compound & space group & functional & intrinsic carrier concentration ni at T = 600 K [per cm³] & intrinsic carrier concentration ni at T = 900 K [per cm³] \\
\hline
As4Sn3 & No. 215 & HSE06 with spin–orbit coupling & 2.6e+15 & 1.7e+17 \\
BiSe3Si & No. 148 & HSE06 with spin–orbit coupling & 1.6e+16 & 3.7e+17 \\